DFT results

NiCoS2 (P-4m2), +0.5% uniaxial strain along [100] by optB88-vdW → near-Fermi-level density of states (DOS, window half-width ≈ 0.4 eV) 1.037 states/eV per atom, maximum spin magnetic moment on a single atom 1.262 μ_B
tetragonal Mn5Fe3N2 (I4/mmm) by PBEsol (remark: doubtful) → near-Fermi-level density of states (DOS, window half-width ≈ 0.4 eV) 1.127 states/eV per atom, spin polarisation near the Fermi level 9.64 %, polycrystalline shear modulus in the Voigt-Reuss-Hill approximation 150.1 GPa, VRH Young's modulus 373.8 GPa, Γ-point frequency of the computational cell's topmost phonon branch 782.8 cm^-1, maximum spin magnetic moment on a single atom 2.593 μ_B
orthorhombic TaMo3 (Immm) by LDA → near-Fermi-level density of states (DOS, window half-width ≈ 0.4 eV) 0.532 states/eV per atom
monoclinic Zr6Al2GaN3 (C2/m) by LDA (VWN) → near-Fermi-level density of states (DOS, window half-width ≈ 0.4 eV) 0.378 states/eV per atom
L12 CoPt3 by optB86b-vdW+SOC → near-Fermi-level density of states (DOS, window half-width ≈ 0.4 eV) 1.377 states/eV per atom, maximum spin magnetic moment on a single atom 1.872 μ_B, max. abs. orbital moment on a single atom 0.067 μ_B [experimental value: ordered moment 1.64 μB (Cu3Au type, for Co, atomically ordered)]
orthorhombic YC2 (yttrium dicarbide) (Cmmm) by BEEF-vdW (remark: doubtful: the cells may differ in a second way, such as a distortion that only some of them made, so their differences needn't come from the stated change) → near-Fermi-level density of states (DOS, window half-width ≈ 0.4 eV) 0.317 states/eV per atom
SnCGeSi5 (Pmm2) by PBEsol → near-Fermi-level density of states (DOS, window half-width ≈ 0.4 eV) 0.124 states/eV per atom, polycrystalline shear modulus in the Voigt-Reuss-Hill approximation 52.04 GPa, VRH Young's modulus 130.8 GPa, Γ-point frequency of the computational cell's topmost phonon branch 665.6 cm^-1, energy relative to the composition-weighted average of Sn2GeSi5 and C2GeSi5 in their Pmm2 forms 136.9 meV per atom, VRH Poisson's ratio 0.257
trigonal NbSn3S8 (P-3m1) by r2SCAN+rVV10 → near-Fermi-level density of states (DOS, window half-width ≈ 0.4 eV) 0.286 states/eV per atom
hexagonal AlIn2As3 (P6_322) by PBEsol → near-Fermi-level density of states (DOS, window half-width ≈ 0.4 eV) 0.392 states/eV per atom, Γ-point frequency of the computational cell's topmost phonon branch 205.2 cm^-1, energy relative to the composition-weighted average of AlAs and InAs in their P63/mmc forms 53.38 meV per atom
cubic RhSn2 (Fm-3m) by r2SCAN (remark: doubtful) → near-Fermi-level density of states (DOS, window half-width ≈ 0.4 eV) 0.416 states/eV per atom
Mn2Pt3Cu (P4/mmm) by PBEsol+SOC → near-Fermi-level density of states (DOS, window half-width ≈ 0.4 eV) 0.669 states/eV per atom, maximum spin magnetic moment on a single atom 3.363 μ_B, max. abs. orbital moment on a single atom 0.045 μ_B
tetragonal Pd6CuNiZn4 (I4/mmm) by PBEsol+SOC → near-Fermi-level density of states (DOS, window half-width ≈ 0.4 eV) 0.618 states/eV per atom
AgAuSb (P4/nmm) by HSE06 → near-Fermi-level density of states (DOS, window half-width ≈ 0.4 eV) 0.253 states/eV per atom, Γ-point frequency of the computational cell's topmost phonon branch 156.1 cm^-1
monoclinic Sr2Pd2Mn2SiGe3 (C2) by HISS → near-Fermi-level density of states (DOS, window half-width ≈ 0.4 eV) 0.310 states/eV per atom, spin polarisation near the Fermi level 16.12 %, maximum spin magnetic moment on a single atom 4.422 μ_B
TaNbCo6Al4 (I4/mmm) by r2SCAN+rVV10 → near-Fermi-level density of states (DOS, window half-width ≈ 0.4 eV) 0.499 states/eV per atom, energy relative to the composition-weighted average of NbCo3Al2 and TaCo3Al2 in their P4/mmm forms 0.359 meV per atom
hexagonal Zr6NiInGa (P-6) by r2SCAN → near-Fermi-level density of states (DOS, window half-width ≈ 0.4 eV) 1.063 states/eV per atom, Γ-point frequency of the computational cell's topmost phonon branch 214.7 cm^-1, energy relative to the composition-weighted average of Zr6NiIn2 and Zr6NiGa2 in their P-62m forms -0.771 meV per atom
orthorhombic ZnAgIn2Al6 (Amm2) by HSEsol → near-Fermi-level density of states (DOS, window half-width ≈ 0.4 eV) 0.285 states/eV per atom, polycrystalline shear modulus in the Voigt-Reuss-Hill approximation 28.62 GPa, VRH Young's modulus 75.36 GPa, Γ-point frequency of the computational cell's topmost phonon branch 372.3 cm^-1, VRH Poisson's ratio 0.317, speed of sound (longitudinal, polycrystalline) 4.669 km s⁻¹
cubic Ba2ScAsS6 (Fm-3m) by r2SCAN → near-Fermi-level density of states (DOS, window half-width ≈ 0.4 eV) 0.544 states/eV per atom
SmNi2P2 (Fmmm), +1% biaxial strain in the (001) plane by HSE03 → near-Fermi-level density of states (DOS, window half-width ≈ 0.4 eV) 0.387 states/eV per atom, maximum spin magnetic moment on a single atom 5.167 μ_B
orthorhombic MnPt (platinum manganese) (Pmma) by optB88-vdW → near-Fermi-level density of states (DOS, window half-width ≈ 0.4 eV) 0.612 states/eV per atom, maximum spin magnetic moment on a single atom 3.426 μ_B [experimental value: MnPt (ordered): ordered moment 4.3 μB (for Mn, neutron diffraction)]
orthorhombic HfIrCoIn (Imm2) by rev-vdW-DF2 → near-Fermi-level density of states (DOS, window half-width ≈ 0.4 eV) 0.470 states/eV per atom, spin polarisation near the Fermi level 25.24 %, maximum spin magnetic moment on a single atom 0.989 μ_B
monoclinic LaHf2Zn3In6 (C2/m) by HSE06 → near-Fermi-level density of states (DOS, window half-width ≈ 0.4 eV) 0.287 states/eV per atom, Γ-point frequency of the computational cell's topmost phonon branch 205.2 cm^-1
Ir10NiPt (I4/mmm) by r2SCAN+rVV10 → near-Fermi-level density of states (DOS, window half-width ≈ 0.4 eV) 1.031 states/eV per atom, energy relative to the composition-weighted average of Ir5Pt and Ir5Ni in their P4/mmm forms 1.651 meV per atom
orthorhombic Nb2MoIn9 (Fmmm) by WC → near-Fermi-level density of states (DOS, window half-width ≈ 0.4 eV) 0.471 states/eV per atom, spin polarisation near the Fermi level 14.60 %, maximum spin magnetic moment on a single atom 0.484 μ_B